Simulation summary

r2SCAN+rVV10 run on lone Al ad-atom on Ir(100) finished: nearest-neighbor Ir distance at the lowest-energy site = 2.48 Å, perpendicular height over the clean surface's highest atom, in the most favorable site = 1.56 Å, Bader partial charge at the energetically preferred site = 1.68 e, unsigned Hirshfeld spin moment of the adatom in its ground-state adsorption site = 0.00 μ_B